{"compound": "amorphous ZnSnO₃ network", "system": "reaction Sn-O + NH3 → Sn-NH2 + H-O of one molecule with one Sn-O bond, tin–oxygen bond of 2.06 Å taken as representative, attacked tin with 6 O neighbours, leaving oxygen bonded to 2 Zn and 2 Sn at 91°, 98° and 104° to the bond, in the product", "method": "r²SCAN+rVV10", "remark": "a learned potential made the glass; other bonds change too; the attacked bond doesn't fully break", "Bader charge of the attacked Sn [e]": 2.50, "Bader charge of the leaving O [e]": -1.32, "Bader charge of the molecule's N [e]": -1.42, "Bader charge of the transferred H [e]": 0.63}